Computed values

Compound & expt. & Method & Long-wavelength index of refraction & Electronic dielectric constant & Refractive index at a wavelength of 589 nm & Absorption threshold for vertical transitions at α = 1 μm⁻¹ [eV] & Calculated absorption onset relative to the band gap [eV] & Absorption threshold for vertical transitions at α = 10 μm⁻¹ [eV] \\
\hline
zinc-blende silver monoiodide & refractive index 2.22 (sphalerite, at 589 nm), electronic permittivity 4.72 (zinc blende) & r2SCAN+rVV10 shifted to the HSE06 gap & 2.15 & 4.61 & 2.27 & 2.52 & 0.02 & 3.85 \\